Simulation summary

1. reaction Hf(MeCp)(NH)* → Hf(MeCp)N* + H* on Hf/N-terminated HfN(100): harmonic transition-state theory on optB88-vdW//rev-vdW-DF2 (remark: the same calculation in rev-vdW-DF2 missed its lab check on barriers; the barrier may be too low, as DFT didn't follow the whole path) log₁₀ of the forward rate constant kf (s⁻¹) at 200 °C 2.9, log₁₀ of the forward rate constant kf (s⁻¹) at 300 °C 4.6, log₁₀ of the forward rate constant kf (s⁻¹) at 400 °C 5.8, base-10 logarithm of the per-site reverse rate constant in s⁻¹ at 300 °C and unit coverages 6.9